Calculated properties

amorphous SiO2 slab with a surface OH density of 4.1 nm⁻² after a single ligand exchange between (NtBu)2(NMe2)2Mo and O-H* giving O-Mo(NtBu)2(NMe2)* and Me2NH, reaction Mo(NtBu)2(NMe2)* + H2 → MoH(NtBu)2* + HNMe2, surface cell area 1.45 nm² by ωB97M-V//r2SCAN+rVV10 (remark: not checked against measurements; one patch of a glass that a learned potential made; the slab has a lower form) => E_a from the adsorbed state 1.34 eV, transition-state energy referenced to the reactants at infinite separation 1.26 eV, adsorbed-product state energy with respect to the isolated reactants -0.44 eV, ΔE_r for non-interacting reactants going to non-interacting products 0.62 eV, gaseous product desorption energy 1.06 eV